BEEF-vdW on rescaled rev-vdW-DF2 geometries gives interstitial N in the subsurface of Co/Si-terminated CoSi(100) (least strongly bound atom of the N adlayer (5.1 nm⁻², 4 per cell), lowest-energy site at a depth of 2.15 to 4.3 Å, other adatoms remaining on the surface) (remark: the same calculation in rev-vdW-DF2 missed its lab check on pure metals; reference state: metastable, as a structure with two adatoms bonded lies lower) an energy with respect to surface-adsorbed N of 2.17 eV.